Simulation summary

* La8Al2Sb2SeS3 (C2/m): DFT-r2SCAN formation energy -1.58 eV/atom
* Mg5Ag4Cu (P4/mmm): DFT-r2SCAN formation energy -0.18 eV/atom